Calculated properties

Σ = 5 (210) grain boundary in pure copper | LDA (SIESTA, unrelaxed, minimal basis) | specific grain boundary resistance 0.1565 fΩ m²
Ru (21-30) GB (configuration 2) with a vacancy at its compressed site | LDA (SIESTA, on a learned potential's structure, single-ζ) | specific grain boundary resistance 1.235 fΩ m²